DFT results

Compound; Symmetry; Case; Method; Result
TiSi2; -; (001)-oriented film, thickness of about 11 Å, with substitution of the outermost Ti by V; PBEsol; "mean NN distance 2.463 Å; vertical distance between the top and bottom atoms 8.547 Å; separation between a replacement atom and the closest atom in the rest of the thin film 2.391 Å"
GeO2; -; (001)-oriented film, thickness of about 11 Å, with substitution of the outermost O by S; PBE; "mean NN distance 1.797 Å; vertical distance between the top and bottom atoms 11.87 Å; separation between a replacement atom and the closest atom in the rest of the thin film 2.024 Å"
TaReSi4; C2/m; (100) surface, 11.9 Å film; PBE; "mean NN distance 2.528 Å; slab thickness d between the centres of the outermost atoms 10.86 Å; smallest interatomic separation 2.414 Å"
In(001) slab; I-43d, #220; film thickness 5.6 Å; r2SCAN; "mean NN distance 3.048 Å; slab thickness d between the centres of the outermost atoms 4.776 Å; smallest interatomic separation 3.031 Å"
TaNbC2; P-3m1; (10-10) surface, 8.1 Å film; PBEsol; "mean NN distance 2.182 Å; slab thickness d between the centres of the outermost atoms 6.623 Å; smallest interatomic separation 2.135 Å"
RuCoGeSi(100) slab; P21, #4; film thickness 4.6 Å; PBEsol; "mean NN distance 2.368 Å; slab thickness d between the centres of the outermost atoms 3.102 Å; smallest interatomic separation 2.366 Å"
WZrSi2; -; (010)-oriented film, ~10 Å thick, indexed on the ordered crystal's axes, outermost Zr replaced by Hf; PBE; "mean NN distance 2.519 Å; vertical distance between the top and bottom atoms 8.932 Å; separation between a replacement atom and the closest atom in the rest of the thin film 2.532 Å"
BaLiTeF(100) slab; P4/nmm, #129; film thickness 4.5 Å; PBEsol; "mean NN distance 2.575 Å; slab thickness d between the centres of the outermost atoms 3.085 Å; smallest interatomic separation 2.529 Å"
ZnSb2O6; P42/mnm; (100) surface, 9.4 Å film; PBEsol; "mean NN distance 1.972 Å; slab thickness d between the centres of the outermost atoms 9.290 Å; smallest interatomic separation 1.895 Å"
NiCu2Al3(10-10) slab; P-3m1, #164; film thickness 3.6 Å; PBEsol; "mean NN distance 2.438 Å; slab thickness d between the centres of the outermost atoms 2.329 Å; smallest interatomic separation 2.399 Å"
IrPd2NiGe2(001) slab; P-4m2, #115; film thickness 12.9 Å; PBE; "mean NN distance 2.499 Å; slab thickness d between the centres of the outermost atoms 10.72 Å; smallest interatomic separation 2.448 Å"
ordered Cd0.5Zn0.5S0.5Se0.5(11-20) slab; P3m1, #156; film thickness 4.1 Å; PBE; "mean NN distance 2.362 Å; slab thickness d between the centres of the outermost atoms 2.422 Å; smallest interatomic separation 2.281 Å"
Hf4CN2(100) slab; I-4m2, #119; film thickness 11.3 Å; PBEsol; "mean NN distance 2.204 Å; slab thickness d between the centres of the outermost atoms 9.317 Å; smallest interatomic separation 2.147 Å"
HfZrSe2Te2; C2/m; sheet, 2 layers; PBE+D3(BJ); "mean NN distance 2.738 Å; vertical distance between the top and bottom atoms 10.22 Å; mean layer spacing 6.463 Å"
Rh; -; (001)-oriented film, thickness of about 12 Å, with substitution of the outermost Rh by Pt; PBE; "mean NN distance 2.695 Å; vertical distance between the top and bottom atoms 9.600 Å; separation between a replacement atom and the closest atom in the rest of the thin film 2.728 Å"
LiNbO3-type LiTaO3(11-20) slab; -; film thickness 7.7 Å; PBEsol; "mean NN distance 1.903 Å; slab thickness d between the centres of the outermost atoms 7.620 Å; smallest interatomic separation 1.793 Å"